Simulation summary

pristine Si(100) in the p(2×2) buckled-dimer reconstruction after an uptake of 1.7 HBr nm⁻², recoil ejection of SiBr from the surface, recoil group: whole SiBr, direction: outward normal, Si-Si bonds to surface: 3, depth of group's Si below highest atom: 2.08 Å, cell: 1.18 nm², temperature: 0 K by r2SCAN molecular dynamics (remark: not checked against measurements) → outward translational energy of desorbed SiBr (estimated, 19.95 eV recoil) 9.43 eV, outward translational energy of desorbed SiBr (estimated, 22.26 eV recoil) 12.46 eV